{"formula": "amorphous WO3 with an OH density of 4.1 nm⁻², as a model of native W oxide", "case": "reaction O-H* + Ru(EtCp)(dmpd) → O-Ru(dmpd)* + EtCpH (Ru(EtCp)(dmpd) = (2,4-dimethylpentadienyl)(ethylcyclopentadienyl)ruthenium), 1.46 nm² periodic slab model", "xc": "r2SCAN+rVV10", "remark": "not checked against measurements; one patch of a glass that a learned potential made", "ΔE_rxn (separated reactants → adsorbed products) [eV]": -0.55, "energy of the separated products relative to the separated reactants [eV]": 0.25, "ΔE_des (gaseous product) [eV]": 0.80}
{"formula": "bare Cu(110)", "case": "reaction Ru(tmm)(CO)3 → Ru(tmm)(CO)2* + CO* (Ru(tmm)(CO)3 = tricarbonyl(trimethylenemethane)ruthenium), 1.08 nm² cell, gas at 10 Pa", "xc": "transition-state theory on optB88-vdW//r2SCAN+rVV10", "remark": "r2SCAN+rVV10 missed its lab check on sticking probabilities; a higher saddle may lie on the way; the adsorbed molecule has a nearly broken bond; with estimated vibrations", "log10 of the forward rate constant from the adsorbed state (s⁻¹) at 250 °C": 5.8}
{"formula": "amorphous HfO2 with 6.7 OH per nm²", "case": "reaction O-H* + Hf(NMe2)4 → O-Hf(NMe2)3* + HNMe2 (Hf(NMe2)4 = tetrakis(dimethylamido)hafnium) at a full inhibitor layer of FC6H4NH2 (bound by FC6H4NH2 + OH* → C6H5NF* + H2O; 3.3 per nm²), less one molecule per cell,, 1.19 nm² cell, gas at 10 Pa", "xc": "transition-state theory on rev-vdW-DF2//r2SCAN+rVV10", "remark": "not checked against measurements; one patch of a glass that a learned potential made; with estimated vibrations", "log10(net TOF / s⁻¹) at 150 °C, without competing reactions": -3.6, "log10(net TOF / s⁻¹) at 250 °C, without competing reactions": -4.1, "log10(net TOF / s⁻¹) at 350 °C, without competing reactions": -4.4}
{"formula": "a-SiO2 with an OH site density of 4.1 sites/nm²", "case": "reaction O-H* + HfCl4 → O-HfCl3* + HCl at a full inhibitor layer of (dimethylamino)dimethyl(octyl)silane (bound by SiMe2(nOct)(NMe2) + H* → SiC10H23* + C2H7N; 2.8 per nm²), 1.45 nm² periodic slab model", "xc": "r2SCAN+rVV10", "remark": "not checked against measurements; one patch of a glass that a learned potential made; the slab has a lower form", "ΔE‡ relative to the separated reactants [eV]": 1.50, "Ea from the adsorbed state [eV]": 2.15, "ΔETS = ETS(with inhibitor) − ETS(without inhibitor), best site on each surface [eV]": 2.23, "ΔE_rxn (separated reactants → adsorbed products) [eV]": 1.39, "energy of the separated products relative to the separated reactants [eV]": 0.98}
{"formula": "β-Si3N4(0001) with 6.0 OH and 6.0 NH per nm², carrying the product of O-H* + MoCp2H2 → O-MoH(C5H5)2* + H2", "case": "reaction MoH(C5H5)2* + H2 → MoH2(C5H5)2* + H* (with that H on an atom that held the fragment, and then MoC10H12 leaves to the gas), supercell area 1.50 nm², p_gas = 10 Pa", "xc": "transition-state theory on ωB97M-V//r2SCAN+rVV10", "remark": "not checked against measurements; an upper limit; the slab has a lower form", "log10(net TOF / s⁻¹) at 150 °C, without competing reactions": -15.0, "log10(net TOF / s⁻¹) at 250 °C, without competing reactions": -11.6, "log10(net TOF / s⁻¹) at 350 °C, without competing reactions": -9.2, "log10(net TOF / s⁻¹) at 450 °C, without competing reactions": -7.5}
{"formula": "clean Ru(0001)", "case": "reaction imidazole → C3H3N2* + H* (by C-H scission), 1.01 nm² periodic slab model", "xc": "rev-vdW-DF2//r2SCAN+rVV10", "remark": "not checked against measurements", "ΔE_rxn (separated reactants → adsorbed products) [eV]": -2.02}
{"formula": "clean Mo(110)", "case": "full inhibitor layer of benzenethiol (bound by PhSH → C6H5S* + ½ H2), 1.54 nm² slab cell, inhibitor loading 2.0 molecules/nm²", "xc": "rev-vdW-DF2//r2SCAN+rVV10", "remark": "r2SCAN+rVV10 missed its lab check on layers' densities and losses", "average reaction energy per molecule [eV]": -4.51}
{"formula": "clean W(110)", "case": "reaction Ru(tmm)(CO)3 → Ru(tmm)(CO)3* (between the inhibitors; Ru(tmm)(CO)3 = tricarbonyl(trimethylenemethane)ruthenium) at a full inhibitor layer of butanal (bound by butanal → C4H7O* + ½ H2; 4.0 per nm²), less one molecule per cell,, 1.48 nm² periodic slab model", "xc": "optB88-vdW//r2SCAN+rVV10", "remark": "not checked against measurements; the inhibitors move aside, over an unknown barrier; the top may be a constrained point on the way into the layer; the top may be too high", "ΔE‡ relative to the separated reactants [eV]": 0.55, "Ea from the adsorbed state [eV]": 1.57}
{"formula": "TiN (100), bare", "case": "bis(acetylacetonato)dicarbonylruthenium adsorbed on a full inhibitor layer of aniline (bound by aniline → C6H6N* + ½ H2; 4.5 per nm²), less one molecule per cell,, 1.78 nm² periodic slab model", "xc": "rev-vdW-DF2//r2SCAN+rVV10", "remark": "not checked against measurements", "energy change on adsorption of the intact molecule (negative if bound) [eV]": -0.64}
{"formula": "amorphous MoO3 with 4.1 OH per nm² (a model of molybdenum's native oxide), carrying the product of Ru(PhEt)(Et-chd) → Ru(PhEt)* + Et-chd", "case": "reaction Ru(PhEt)* + H2 → RuH(PhEt)* + H* (with that H on an atom that held the fragment), supercell area 1.46 nm², p_gas = 10 Pa", "xc": "transition-state theory on HSE06-D3(BJ)//r2SCAN+rVV10", "remark": "not checked against measurements; a lower path may exist; a structure isn't fully relaxed; from a constrained structure, not a true saddle; includes a rearrangement of the surface; its electronic state is in doubt; one patch of a glass that a learned potential made; the precursor's own reaction is doubtful; the product can fall back, so it assumes a further step that takes 1 s; with estimated vibrations", "log10(net TOF / s⁻¹) at 150 °C, without competing reactions": -9.3, "log10(net TOF / s⁻¹) at 250 °C, without competing reactions": -9.5, "log10(net TOF / s⁻¹) at 350 °C, without competing reactions": -9.6, "log10(net TOF / s⁻¹) at 450 °C, without competing reactions": -9.7}
{"formula": "hydroxylated monoclinic ZrO2(-111), with 4.5 bridging OH per nm², carrying the product of O-H* + RuCpEt(CO)2 → O-RuEt(CO)2* + CpH", "case": "H2 adsorbed, 1.33 nm² cell", "xc": "r2SCAN+rVV10", "remark": "the reference surface relaxed to a lower form", "change in surface dipole moment per simulation cell upon adsorption (positive when its positive end faces outward) [e Å]": 0.00, "zero-point energy (ZPE) contribution to the adsorption energy [eV]": 0.05, "ΔS_ads^harm at 250 °C, 1 bar [J/(mol K)]": -68}
{"formula": "hydroxylated (0001) surface of hexagonal La2O3 with 10.0 OH groups per nm²", "case": "tricarbonyl(trimethylenemethane)ruthenium adsorbed, 1.20 nm² periodic slab model", "xc": "transition-state theory on ωB97M-V//r2SCAN+rVV10", "remark": "not checked against measurements; includes a rearrangement of the surface; the slab has a lower form; the surface has many forms, and lower ones may exist", "activation energy of non-dissociative desorption at 250 °C (Arrhenius) [eV]": 0.64, "log10[k_des,mol (s⁻¹)] at 150 °C": 9.5, "log10[k_des,mol (s⁻¹)] at 250 °C": 10.9, "log10[k_des,mol (s⁻¹)] at 350 °C": 11.9, "log10[k_des,mol (s⁻¹)] at 450 °C": 12.6}
{"formula": "H-passivated 4H-SiC(0001) with one H atom per top-layer Si", "case": "MoCl5 adsorbed, 0.98 nm² periodic slab model", "xc": "r2SCAN+rVV10", "remark": "on the hexagonally stacked one of this polytype's two terraces", "change in surface dipole moment per simulation cell upon adsorption (positive when its positive end faces outward) [e Å]": 0.07, "zero-point energy (ZPE) contribution to the adsorption energy [eV]": 0.01, "ΔS_ads^harm at 250 °C, 1 bar [J/(mol K)]": -165}
{"formula": "clean C54-TiSi2(001)", "case": "reaction C6H6N* + H2O → aniline + OH* at a full inhibitor layer of aniline (bound by aniline → C6H6N* + H*; 4.5 per nm²), 1.57 nm² periodic slab model", "xc": "rev-vdW-DF2//r2SCAN+rVV10", "remark": "r2SCAN+rVV10 missed its lab check on layers' densities and losses; a higher saddle may lie on the way; a lower path may exist; the saddle may be that of another motion; the slab has a lower form", "Ea from the adsorbed state [eV]": 0.83, "ΔE‡ relative to the separated reactants [eV]": 0.09}
{"formula": "amorphous Ta2O5 substrate (OH density 4.7/nm²) after the Mo(NtBu)2(NMe2)2 precursor chemisorbs on O-H* and loses one amido ligand as dimethylamine to leave O-Mo(NtBu)2(NMe2)*", "case": "reaction Mo(NtBu)2(NMe2)* + H2 → MoH(NtBu)2* + HNMe2, 1.27 nm² periodic slab model", "xc": "ωB97M-V//r2SCAN+rVV10", "remark": "not checked against measurements; one patch of a glass that a learned potential made; the reference surface relaxed to a lower form; the slab has a lower form", "Ea from the adsorbed state [eV]": 1.24, "ΔE‡ relative to the separated reactants [eV]": 1.16, "ΔE_rxn (separated reactants → adsorbed products) [eV]": -0.68, "energy of the separated products relative to the separated reactants [eV]": 0.67, "ΔE_des (gaseous product) [eV]": 1.34}
{"formula": "wurtzite CoO(0001) with 5.7 bridging OH per nm² (a model of cobalt's native oxide)", "case": "reaction MoO2Cl2 → MoO2Cl* + Cl* at a full inhibitor layer of aniline (bound by aniline + OH* → C6H6N* + H2O; 3.6 per nm²), less one molecule per cell,, 1.40 nm² cell, gas at 10 Pa", "xc": "transition-state theory on optB88-vdW//r2SCAN+rVV10", "remark": "not checked against measurements; from a constrained structure, not a true saddle; its electronic state is in doubt; other bonds change too; the constraint may raise the top; this method nearly closes the oxide's gap; with estimated vibrations", "log10(net TOF / s⁻¹) at 250 °C, without competing reactions": 4.2, "log10(net TOF / s⁻¹) at 400 °C, without competing reactions": 4.2, "log10(net TOF / s⁻¹) at 550 °C, without competing reactions": 4.1}
{"formula": "bare Cu(111) vs. amorphous Al2O3 with 7.2 F per nm²", "case": "initial uptake of tetrakis(tert-butoxo)hafnium with no inhibitor, precursor pressure of 10 Pa", "xc": "transition-state theory on optB88-vdW//r2SCAN+rVV10 (no better than guessing on published processes)", "remark": "r2SCAN+rVV10 missed its lab check on sticking probabilities; first steps on ideal surfaces, not a film's selectivity; one patch of a glass that a learned potential made; the limits are for a further step that takes 1 s or no time; the slab has a lower form; this approach missed its lab check on selectivity; uptake on fluorinated Al2O3 may be too high", "lower bound on log10[r(Cu(111))/r(fluorinated Al2O3)] at 250 °C": -4.0, "lower bound on log10[r(Cu(111))/r(fluorinated Al2O3)] at 350 °C": -6.5, "upper limit of log10[r(Cu(111))/r(F-terminated Al2O3)] at 250 °C": -1.0, "upper limit of log10[r(Cu(111))/r(F-terminated Al2O3)] at 350 °C": -2.1}